rev-vdW-DF2 gives CH3C(O)CHC(O)CH3(a) + O(a) → CH3C(O)CHC(CH2)O(a) + OH(a) on the Rh(100) slab (acac: acetylacetonate) a C-H distance in the transition state (breaking bond) of 1.41 Å, a H-O distance in the transition state (forming bond) of 1.20 Å, a magnitude of the transition state's imaginary frequency (rigid slab) of 1244 cm-1, a net Bader charge on the adsorbate in the transition state of -1.36 e and a zero-point correction to the forward barrier of -0.13 eV.
rev-vdW-DF2 gives the reaction Pt(cod)* → Pt(cyclo[CH2CH2CHCHCH2CHCHCH])* + H* on Pt(111) (cod: 1,5-cyclooctadiene) a C-H distance in the transition state (breaking bond) of 1.60 Å, a magnitude of the transition state's imaginary frequency (rigid slab) of 549 cm-1, a net Bader charge on the adsorbate in the transition state of 0.49 e and a zero-point correction to the forward barrier of -0.22 eV.
rev-vdW-DF2 predicts that the reaction Ni(CH2CHCH2)(Cp)* → Ni(cyclo[CCHCHCHCH])(CH2CHCH2)* + H* on Al/Ni-terminated NiAl(110) precovered with 4.3 C2H5 per nm² (supercell area of 0.94 nm²) (remark: the layer rearranges into a higher form than its reference, and a lower one may exist) has a C-H distance in the transition state (breaking bond) of 1.68 Å, a magnitude of the transition state's imaginary frequency (rigid slab) of 788 cm-1, a net Bader charge on the adsorbate in the transition state of -0.40 e and a zero-point correction to the forward barrier of -0.16 eV.
rev-vdW-DF2 gives the reaction Mo(PhMe)2* → Mo(cyclo[C(CH2)CHCHCHCHCH])(PhMe)* + H* on Mo(110) precovered with 9.1 NH per nm² (supercell area of 1.75 nm²) (remark: the layer has a lower arrangement that the search missed; the barrier may be too high, as the path starts above the reactants' lowest state; the layer rearranges into a higher form than its reference, and a lower one may exist) a C-H distance in the transition state (breaking bond) of 1.54 Å, a magnitude of the transition state's imaginary frequency (rigid slab) of 767 cm-1, a net Bader charge on the adsorbate in the transition state of -1.12 e and a zero-point correction to the forward barrier of -0.17 eV.
rev-vdW-DF2 predicts that (CH3)2NNH2* → CH3N(CH2)NH2* + H* on Cp-precovered Ir(111) (1.9 Cp/nm²) (supercell area of 1.61 nm²) (remark: the layer has a lower arrangement that the search missed) has a C-H distance in the transition state (breaking bond) of 1.50 Å, a magnitude of the transition state's imaginary frequency (rigid slab) of 824 cm-1, a net Bader charge on the adsorbate in the transition state of 0.23 e and a zero-point correction to the forward barrier of -0.15 eV.
rev-vdW-DF2 gives the bond-breaking step that turns adsorbed CHCHC(CC)CC into adsorbed CCHC(CC)CC plus hydrogen adatom on Al/Ru-terminated RuAl(110) a C-H distance in the transition state (breaking bond) of 1.54 Å, a magnitude of the transition state's imaginary frequency (rigid slab) of 715 cm-1, a net Bader charge on the adsorbate in the transition state of -2.36 e and a zero-point correction to the forward barrier of -0.13 eV.
rev-vdW-DF2 predicts that the reaction Cu(hfac)(cod)* → Cu(cyclo[CCH2CH2CHCHCH2CH2CH])(hfac)* + H* on Al-terminated θ-CuAl2(001) precovered with 13.7 H per nm² (1.83 nm² cell, cod: 1,5-cyclooctadiene, hfac: hexafluoroacetylacetonate) (remark: the barrier may be too high, as the path starts above the reactants' lowest state; the surface itself rearranges; the layer rearranges into a higher form than its reference, and a lower one may exist; may include a further rebuilding of the surface; a lower path, on which other bonds change too, may exist) has a C-H distance in the transition state (breaking bond) of 1.51 Å, a magnitude of the transition state's imaginary frequency (rigid slab) of 1010 cm-1, a net Bader charge on the adsorbate in the transition state of -2.59 e and a zero-point correction to the forward barrier of -0.21 eV.
rev-vdW-DF2 predicts that the surface reaction CH2CHCCH_ads → CHCHCCH_ads + H_ads on tetragonal MoSi2(110) terminated by both Mo and Si atoms has a C-H distance in the transition state (breaking bond) of 1.68 Å, a magnitude of the transition state's imaginary frequency (rigid slab) of 812 cm-1, a net Bader charge on the adsorbate in the transition state of -2.38 e and a zero-point correction to the forward barrier of -0.19 eV.
rev-vdW-DF2 predicts that the dissociation of adsorbed Pt(CH3)2(CO)2 into adsorbed Pt(CH2)(CH3)(CO)2 and adsorbed H on the Si-terminated (011) surface of PtSi (b < a < c setting) precovered with 15.8 Si per nm² (supercell area of 1.58 nm²) (remark: the surface itself rearranges; the search may have missed a lower arrangement of the layer; a lower path, on which other bonds change too, may exist) has a C-H distance in the transition state (breaking bond) of 1.46 Å, a magnitude of the transition state's imaginary frequency (rigid slab) of 1181 cm-1, a net Bader charge on the adsorbate in the transition state of -0.60 e and a zero-point correction to the forward barrier of -0.18 eV.
rev-vdW-DF2 predicts that Ru(acac)3* ⟶ Ru(CH3C(O)CHC(CH2)O)(acac)2* + H* over Ru(0001) at a precoverage of 15.7 Zn nm⁻² (1.59 nm² cell, acac: acetylacetonate) has a C-H distance in the transition state (breaking bond) of 1.67 Å, a magnitude of the transition state's imaginary frequency (rigid slab) of 1127 cm-1, a net Bader charge on the adsorbate in the transition state of -0.78 e and a zero-point correction to the forward barrier of -0.24 eV.